First-principles data

| Formula | Space group | Case | Theory | Remark | Result |
|---|---|---|---|---|---|
| Pt₅AgSi | P4/mmm | neutral Va_Pt (11-fold site), 28-atom supercell, referenced to the pure elements | HSE06 | doubtful: it includes the strain energy of another functional's geometry | formation enthalpy 1.6 eV |
| CaPd₂Ga₃ | P6/mmm | Zn_Ga, site fraction 1/18 | r2SCAN+D3(BJ)-ATM | - | DOS within ~0.4 eV of EF 0.409 states/eV per atom |
| Ga₂Al₃PSb₄ | C2 | - | LAK | - | CBM effective mass 0.20 m₀ |
| PtNi₂ | - | thin film exposing the (001) face, thickness t ≈ 11 Å | GGA-PBEsol | - | DOS within ~0.2 eV of EF 1.509 states/eV per atom; degree of spin polarisation around EF -62.58 %; maximum atom-resolved spin moment 0.799 Bohr magnetons |
| Y2MnGa3 | P63/mmc | (10-10) surface, 4.8 Å film | r2SCAN+rVV10 | doubtful: it includes the strain energy of another functional's geometry | surface energy γ 1.3 J/m^2 |
| GaAl₅As₃Sb₃ | P3m1 | - | PBE0 | - | calculated largest spacing between adjacent energy levels near the Fermi level 1.396 eV; calculated highest occupied to lowest unoccupied eigenvalue gap 1.396 eV |
| Sr6NbO8 | I4/mmm | S substituting for O (6-fold site), 1 in 16 | r2SCAN+D3(BJ) | - | DOS within ~0.4 eV of EF 0.433 states/eV per atom |
| In₄Al₃GaN₂As₆ | Cm | - | PET-OMat-S (machine-learned potential) | - | volume per atom 22 Å3/atom |